Task: estimate the MS-B86bl result for the ruthenium telluride Ru2Te3 (space group R-3, #148).
Answer: density of states within about 0.2 eV of the Fermi level 0.675 states/eV per atom